Calculated properties

Task: estimate the PBEsol on HSE06 geometries result for Pd_Al in wurtzite aluminium nitride (charge +2, spin 1/2, about Cs symmetry, nucleus: Al with 4 N at 1.86 to 1.90 Å, 3.21 Å from the atom with the most spin, mean of 2 alike) (remark: the isotropic part lacks core polarization).
Answer: isotropic ²⁷Al hyperfine coupling a 1.65 MHz and axial ²⁷Al hyperfine coupling b (A∥ = a + 2b) 1.73 MHz